Calculated properties

r²SCAN+rVV10 run on C3H10N10O [P-1] finished: electron mass (at 3° from the normal to the bc plane) = 3.8 m_e, electron mass (at 6° from the normal to the ac plane) = 4.4 m_e, electron mass (at 6° from c) = 14 m_e
r²SCAN+rVV10 run on InPbNaTe3 [P21/m] finished: field gradient Vzz (In) = -9.26 ×10²¹ V/m², field gradient's asymmetry (In) = 0.23, quadrupole coupling size (In) = 173 MHz, highest NQR line (In) = 28.7 MHz
r²SCAN run on W12SiB6 [Im-3] finished: reflectance (450 nm) = 51 %, reflectance (550 nm) = 53 %, reflectance (633 nm) = 56 %, reflectance (650 nm) = 56 %
r²SCAN shifted to the HSE06 gap run on PbCa2O4 [Pbam] finished: onset of direct absorption at 1 per μm = 3.17 eV, theoretical onset above band gap = 0.42 eV, onset of direct absorption at 10 per μm = 3.76 eV, direct absorption at 589 nm = 0.00 per μm, efficiency of an ideal solar cell 0.5 μm thick by direct absorption = 2.7 %
r²SCAN+rVV10 run on Y5PTe4 [I4/mmm] finished: permittivity at 633 nm (ε1) = 3.0, permittivity at 633 nm (ε2) = 5.4
r²SCAN+rVV10 run on Ta3TeI7 [P3m1] finished: volume = 32.0 Å³ per atom
r²SCAN+rVV10 run on CoPt2Te6 [C2/m] finished: resistivity times mean free path along worst axis = 53.3 ×10⁻¹⁶ Ω m²
r²SCAN+rVV10 run on C20H14F2N2 [P21/c] finished: mean Bader charge (C) = 0.15 e, mean Bader charge (H) = 0.07 e, mean Bader charge (N) = -1.30 e, mean Bader charge (F) = -0.69 e
HSE06 run on C9H10N4O2S [P-1] finished: theoretical band gap = 3.86 eV
r²SCAN run on SnP4O12 [C2/c] finished: theoretical band gap = 4.08 eV
r²SCAN+U+rVV10 run on Fe2TlBr8 [C2/m] finished: mean electron effective mass = 5.80 electron masses
r²SCAN+rVV10 run on Hg2SiS4 [I-42m] finished: bulk over shear modulus = 2.86, longitudinal sound speed = 3.23 km/s, transverse sound speed = 1.57 km/s, mean sound speed = 1.77 km/s, Debye temperature = 182 K, minimum lattice thermal conductivity = 0.42 W/(m K)
r²SCAN run on Ga4Ca5 [C2/m] finished: shear modulus = 22.0 GPa, Young's modulus = 54.8 GPa, Poisson ratio = 0.25, density = 3.24 g/cm³, hydrostatic bulk modulus = 34.6 GPa, universal anisotropy index = 1.3
r²SCAN run on RhPd2Cu5 [I4/mmm] finished: elastic constant (C11) = 297 GPa, elastic constant (C12) = 68.8 GPa, elastic constant (C13) = 168 GPa, elastic constant (C33) = 201 GPa, elastic constant (C44) = 102 GPa, elastic constant (C66) = 9.9 GPa
r²SCAN+U run on gillespite I (FeBaSi4O10) finished: elastic constant (C11) = 166 GPa, elastic constant (C12) = 97.4 GPa, elastic constant (C13) = 59.5 GPa, elastic constant (C33) = 93.6 GPa, elastic constant (C44) = 18.7 GPa, elastic constant (C66) = 47.1 GPa
r²SCAN run on Cs3BO3 [Pbam] finished: nearest neighbours (B–O) = 1.39 Å, nearest neighbours (Cs–O) = 2.82 Å
r²SCAN run on Al2AuPtCa [I4mm] finished: nearest neighbours (Pt–Al) = 2.48 Å, nearest neighbours (Au–Al) = 2.60 Å, nearest neighbours (Ca–Au) = 3.22 Å
r²SCAN run on RhTiZr [P4/nmm] finished: nearest neighbours (Ti–Rh) = 2.68 Å, nearest neighbours (Zr–Rh) = 2.86 Å
r²SCAN+rVV10 run on TaCo2Se3 [P21/m] finished: formation energy = -0.50 eV per atom
r²SCAN+rVV10 run on In3KI8 [C2/m] finished: nearest neighbours (In–I) = 2.72 Å, nearest neighbours (K–I) = 3.57 Å
r²SCAN run on orthorhombic TaLaO4 finished: electron mass (along a) = 1.0 m_e, electron mass (along b) = 2.3 m_e, electron mass (along c) = 2.4 m_e
r²SCAN run on Ga7CuSr2 [P-4m2] finished: permittivity at 633 nm (ε1) = 3.5, permittivity at 633 nm (ε2) = 27
r²SCAN run on ZnNi2Zr2 [P4/mbm] finished: resistivity times mean free path along worst axis = 15.0 ×10⁻¹⁶ Ω m²
r²SCAN+rVV10 run on BiBa2Br [R-3m] finished: electron density of states mass = 1.0 m_e, effective density of conduction states at 300 K = 2.5e+19 per cm³, distance to the next conduction band = 1.84 eV, hole mass = 1.7 m_e, hole density of states mass = 3.0 m_e, effective density of valence states at 300 K = 1.3e+20 per cm³
r²SCAN+rVV10 run on C23H16O [P-1] finished: mean Bader basin volume (C) = 10.8 Å³, mean Bader basin volume (H) = 6.6 Å³, mean Bader basin volume (O) = 18.7 Å³
r²SCAN run on MnVSb [F-43m] finished: electrons per atom (filled shells, Sb 5p) = 4.0, band centre from the Fermi level (filled shells, Sb 5p) = -3.66 eV
r²SCAN run on ZnMn2N [Cmcm] finished: states at the Fermi level = 0.30 per eV per atom
r²SCAN run on ScHf5Zr6 [Cmmm] finished: absorption of a small sphere in water (400 to 700 nm) = 18 μm²/μm³, absorption of a small sphere in water (700 to 1350 nm) = 5.0 μm²/μm³
r²SCAN run on MnTi2Zr [Immm] finished: shear modulus = 63.5 GPa, Young's modulus = 164 GPa, Poisson ratio = 0.29, density = 6.00 g/cm³, hydrostatic bulk modulus = 132 GPa, universal anisotropy index = 0.29
r²SCAN run on In3Au2PtScY2 [Amm2] finished: colour CIELAB (L*) = 77, colour CIELAB (a*) = -2, colour CIELAB (b*) = 5, colour CIELAB (C*) = 6
HSE06 run on Na4CrO4 [P-1] finished: theoretical band gap = 3.18 eV
r²SCAN run on In2RhNi [P4/mmm] finished: volume = 15.8 Å³ per atom